DFT results

r2SCAN gives Ir2SiGeP2 (space group Pm) (2/2 superlattice) a mean nearest-neighbour (NN) distance of germanium for a coordination number of 6 of 2.614 Å and a mean nearest-neighbour (NN) distance of silicon for a coordination number of 6 of 2.574 Å.